ZrSnF6 [Fm-3m]
functional: r2SCAN, of the electrons alone, at long wavelengths
real part of the refractive index: 1.520
refractive index anisotropy (Δn): 0.000